Computed values

Compound  Space group  Method  Result
intermetallic La3Pd8Ag  R3m, No. 160  r2SCAN  silver 4d occupation number per atom 9.8; mean energy of the filled silver 4d states measured from the Fermi level -4.62 eV
CO2  P4_2/mnm, No. 136  r²SCAN+rVV10  valence-band separation Ev1 − Ev2 0.00 eV
barium scandium antimonide (BaScSb)  P4/nmm, No. 129  r²SCAN+rVV10  N(EF) with SOC 0.58 per eV per atom
scandium nickel germanide (Sc2Ni3Ge)  P6_3/mmc, No. 194  r2SCAN  elastic stiffness C11 274 GPa; elastic stiffness C12 75.7 GPa; elastic stiffness C13 90.2 GPa; elastic stiffness C33 282 GPa; elastic stiffness C44 55.3 GPa
PbSbSe2F  P4/nmm, No. 129  r²SCAN+rVV10 shifted to the HSE06 gap  calculated absorption onset energy minus bandgap 0.00 eV; direct optical absorption onset E_onset at 10 μm⁻¹ 0.60 eV; direct absorption coefficient at 589 nm 63 per μm; ideal PCE at 0.5 μm absorber thickness (direct transitions only) 8.7 %
calcium aluminum germanide (Ca3Al2Ge2)  C2/m, No. 12  r2SCAN  Ca-3d N(EF) per eV per Ca atom 0.25; Al-3p N(EF) per eV per Al atom 0.32; Ge-4s N(EF) per eV per Ge atom 0.018; Ge-4p N(EF) per eV per Ge atom 0.30
intermetallic Mg4HfPd15  P4/mmm, No. 123  r2SCAN  real permittivity ε′ at 633 nm 2.2; imaginary relative permittivity (2nk) at 633 nm 20
zinc cobalt oxide (ZnCoO3)  C2/c, No. 15  r²SCAN+U shifted to the HSE06 gap  real part of the refractive index at 589 nm with the electric field 38° off the a axis 2.90; n (λ = 589 nm, E at 31° to c) 3.27; real part of the refractive index for E ∥ b at 589 nm 3.34
NaGdOSe  I-4m2, No. 119  r2SCAN  average net Bader charge per Na atom 0.84 e; average net Bader charge per Gd atom 2.04 e; average net Bader charge per O atom -1.39 e; average net Bader charge per Se atom -1.49 e
hafnium palladium silicide (Hf3Pd2Si4)  C2/m, No. 12  r2SCAN  worst-axis resistivity scaling figure of merit ρ0 × λ 28.3 ×10⁻¹⁶ Ω m²
Mn6SiB2  Immm  r2SCAN  elastic stiffness C11 224 GPa; elastic stiffness C12 82.0 GPa; elastic stiffness C13 69.5 GPa; elastic stiffness C22 262 GPa; elastic stiffness C23 98.2 GPa; elastic stiffness C33 351 GPa
Zr2NiZn3  P63/mmc  r2SCAN  E_f -0.35 eV atom⁻¹
C20H24Cd2Cl4N2O4  P-1  r²SCAN+rVV10  DOS effective mass m*_DOS (holes) 5.8 mₑ; Nv at room temperature 3.5e+20 cm⁻³; valence-band separation Ev1 − Ev2 0.91 eV
intermetallic Pd3Ga2Al8  Cmmm, No. 65  r2SCAN  imaginary dielectric function ε2 (interband only) at 3 eV 18; imaginary dielectric function ε2 (interband only) at 5 eV 5.8
manganese chloride (MnCl3)  C2/c, No. 15  r²SCAN+U+rVV10 shifted to the HSE06 gap  refractive index in the long-wavelength limit 2.10; high-frequency dielectric constant ε∞ 4.42; index of refraction at 589 nm 2.36; long-wavelength birefringence 0.485; birefringence (λ = 589 nm) 0.763; direct optical absorption onset E_onset at 1 μm⁻¹ 2.23 eV
kagome CsTi3Bi5  -  r²SCAN+rVV10  average Bader volume per Cs atom 38.5 Å^3; average Bader volume per Ti atom 12.8 Å^3; average Bader volume per Bi atom 39.0 Å^3